First-principles data

Q: What does HSE06 give for C12H11NO2S2 (P-1)?
A: The computed least direct gap is 3.60 eV and the computed band gap with spin-orbit coupling is 3.54 eV.

Q: What does HSE06 give for PbReO₄F (C2/m, no. 12)?
A: The computed least direct gap is 4.49 eV, the computed band gap with spin-orbit coupling is 4.16 eV and the computed least direct gap with spin-orbit coupling is 4.37 eV.